Calculated properties

3C-SiC, O_C-H_i associate, 3C polytype, defect charge +1, C_2v-symmetric configuration
functional: PBEsol at r2SCAN's lattice
average H–Si bond length (2 bonds of the defect H, 90-site supercell, single k-point): 1.624 Å
average O–Si bond length (2 bonds of the defect O, 90-site supercell, single k-point): 1.739 Å